Calculated properties

1. Hf3Ti2TaN6 (Cm): DFT-r2SCAN average volume per atom 11 Å³ per atom